| Crystal | System | Method | Remark | Result |
|---|---|---|---|---|
| amorphous In-Ga oxide (In:Ga = 1:1) | O atom (bonded to 1 In and 2 Ga; 2.83 Å from the defect) at an O vacancy (charge 0; the missing O was bonded to 1 In and 2 Ga; nearest metals In at 1.3 Å, Ga at 1.6 Å, In at 3.5 Å, Ga at 3.5 Å and Ga at 3.5 Å) | HSE06 on r2SCAN geometries | such values missed their lab check; a learned potential made the glass; includes a lasting rearrangement of the glass | ¹⁷O C_Q 5.81 MHz |
| a-In-Ga-O (cation ratio In:Ga = 1:5) | O atom (bonded to 1 In and 2 Ga; 1.76 Å from the defect) at interstitial H (charge +1; as a hydroxyl; nearest metals Ga at 2.3 Å, Ga at 2.5 Å, Ga at 2.7 Å, In at 2.9 Å and In at 3.1 Å) | LAK on r2SCAN geometries | such values missed their lab check; a learned potential made the glass | ¹⁷O C_Q 3.90 MHz |
| a-In-Ga-O (cation ratio In:Ga = 1:2) | O atom (bonded to 2 In and 2 Ga; to 1 In and 2 Ga without the defect; 2.49 Å from the defect) at an O vacancy (charge 0; the missing O was bonded to 3 Ga; nearest metals Ga at 1.4 Å, Ga at 1.6 Å, Ga at 2.3 Å, In at 3.2 Å and In at 3.7 Å) | LAK on r2SCAN geometries | such values missed their lab check; a learned potential made the glass; includes a lasting rearrangement of the glass | ¹⁷O C_Q 2.69 MHz |
| amorphous In-Ga-Zn oxide (In:Ga:Zn = 1:2:1) | O atom (bonded to 1 In, 1 Ga and 1 Zn; 3.90 Å from the defect) at interstitial H (charge +1; as a hydroxyl; nearest metals Ga at 2.4 Å, Ga at 2.5 Å, In at 2.6 Å, Ga at 2.7 Å and In at 3.0 Å) | DFT-r2SCAN | such values missed their lab check; a learned potential made the glass | ¹⁷O C_Q 4.87 MHz; asymmetry parameter η of the electric field gradient tensor 0.20 |